Simulation summary

Task: estimate the r²SCAN result for ordered Ta$_{2.5}$Nb$_{0.5}$Si$_2$ (P4/m).
Answer: E$_{form}$ -0.6 eV per atom

Q: What does HSE06 give for Mo$_4$Rh$_8$Co$_3$Ni (Cm) (remark: doubtful: it includes the strain energy of another functional's geometry)?
A: The E$_{form}$ is -0.2 eV per atom.

Task: estimate the r²SCAN result for Co$_2$PdNi (P-6m2).
Answer: E$_{form}$ 0.1 eV per atom

Task: estimate the HSE06 result for Ca2MgPAs (Cmc21) (remark: doubtful: it includes the strain energy of another functional's geometry).
Answer: E$_{form}$ -1.2 eV per atom